FeP$_{2}$RuSr (space group I-4m2) by DFT-PBEsol → ΔE$_{f}$ -0.90 eV atom⁻¹
GaMn$_{6}$Si$_{5}$Zr (space group P-6m2) by DFT-PBEsol → ΔE$_{f}$ -0.52 eV atom⁻¹
Fe6InGaB (space group P-6), spins ferromagnetic by DFT-HSE06 (remark: doubtful: it includes the strain energy of another functional's geometry) → ΔE$_{f}$ 0.00 eV atom⁻¹
CrHfPt$_{6}$ (space group P4/mmm) by DFT-r2SCAN → ΔE$_{f}$ -0.75 eV atom⁻¹
Nb3AlN2 (space group P63/mmc) by DFT-PBEsol → ΔE$_{f}$ -0.91 eV atom⁻¹
La5Ag4Al (space group P4/mmm) by AM05 (remark: doubtful: it includes the strain energy of another functional's geometry) → ΔE$_{f}$ -0.17 eV atom⁻¹
Al$_{2}$GaGeRhSc$_{3}$Sn (space group Ima2) by DFT-PBEsol → ΔE$_{f}$ -0.80 eV atom⁻¹
AlCrFe (space group I4mm) by RPA@PBEsol (remark: doubtful: it includes the strain energy of another functional's geometry) → ΔE$_{f}$ -0.10 eV atom⁻¹
Zr3FeSe6 (space group R-3) by DFT-PBEsol → ΔE$_{f}$ -1.18 eV atom⁻¹
Al$_{6}$AsB$_{2}$N$_{4}$Sb$_{3}$ (space group Cm) by DFT-r2SCAN (remark: doubtful: it includes the strain energy of another functional's geometry) → ΔE$_{f}$ -0.12 eV atom⁻¹
Br$_{6}$PdSe$_{2}$ (space group P-1) by SevenNet-0+D3(BJ) (machine-learned potential) (remark: doubtful: it relaxed to a cell whose proportions differ from the given one's by over 8%) → ΔE$_{f}$ -0.44 eV atom⁻¹
Co3Pd2 (space group R-3m), spins ferromagnetic by DFT-PBEsol → ΔE$_{f}$ 0.10 eV atom⁻¹
Pt4RhCu5 (space group C2/m) by SevenNet-l3i5 (machine-learned potential) → ΔE$_{f}$ -0.11 eV atom⁻¹
LiAgSiSSe2 (space group P21) by r²SCAN+D3(BJ) (remark: doubtful: it includes the strain energy of another functional's geometry) → ΔE$_{f}$ -0.72 eV atom⁻¹
AlNaSe$_{4}$Si (space group I-4) by DFT-HSE06 → ΔE$_{f}$ -0.90 eV atom⁻¹
TiCoGeSi (space group Pmn21) by optPBE-vdW → ΔE$_{f}$ -0.34 eV atom⁻¹
AgIn$_{4}$Ni (space group P4/mmm) by DFT-PBEsol → ΔE$_{f}$ -0.09 eV atom⁻¹
FeGePb (space group Pbcm) by DFT-r2SCAN → ΔE$_{f}$ 0.26 eV atom⁻¹
CoFeNi$_{6}$Pt$_{6}$ (space group Cm) by MACE-MPA-0 (machine-learned potential) → ΔE$_{f}$ -0.03 eV atom⁻¹
Mg$_{2}$O$_{8}$SrV$_{2}$ (space group R3m) by RPA@r²SCAN → ΔE$_{f}$ -2.62 eV atom⁻¹
TiMoReS6 (space group P3m1) by rVV10 → ΔE$_{f}$ -0.88 eV atom⁻¹
CaWO4 (space group I41/a) by DFT (LDA) (remark: doubtful: it includes the strain energy of another functional's geometry) → ΔE$_{f}$ -2.98 eV atom⁻¹; vs expt.: formation enthalpy -1645.2 kJ/mol, or -2.8418 eV/atom (single crystal, 298 K)
Ca$_{3}$CdZn$_{3}$ (space group Imm2) by PET-OMAD-S (machine-learned potential) → ΔE$_{f}$ -0.24 eV atom⁻¹
Al$_{2}$Ga$_{2}$N$_{7}$Sc$_{3}$ (space group R3m) by r²SCAN+D3(BJ)-ATM → ΔE$_{f}$ -1.40 eV atom⁻¹